Simulation summary

IrSi (space group Pm-3m, No. 221), in the CoSi lattice by PBE => mean NN distance 2.412 angstrom, average Ir-site bond length (8 nearest neighbors) 2.412 angstrom
InGaAs2 (space group P3m1), on the lattice of InGaP2 by PBEsol => mean NN distance 2.425 angstrom, average As-site bond length (4 nearest neighbors) 2.454 angstrom
Mg₂GeO₂Se₂ (space group Cm, No. 8), in the Mg₂GeO₂S₂ lattice by PBEsol => mean NN distance 2.029 angstrom, average distance from the Se site to its first coordination shell 2.271 angstrom
Ta₂Ni (space group I4/mcm, No. 140), in the Zr₂Ni lattice by r2SCAN => mean NN distance 2.714 angstrom, average Ta-site bond length (15 nearest neighbors) 3.152 angstrom
ZrTaAl2 (space group P3m1), on the lattice of TiTaAl2 by PBE => mean NN distance 2.772 angstrom, average Zr-site bond length (12 nearest neighbors) 2.999 angstrom
KNbO₃ (space group Amm2, No. 38) by r2SCAN (remark: doubtful) => mean NN distance 2.073 angstrom
InGaTe₂, 2D form by PBE => mean NN distance 2.724 angstrom, separation of the outermost nuclei along the surface normal 5.332 angstrom, a-axis lattice constant 4.253 angstrom, average Te-site bond length (3 nearest neighbors) 2.799 angstrom
SrGaGeH (space group P3m1) by PBE (remark: doubtful) => mean NN distance 2.161 angstrom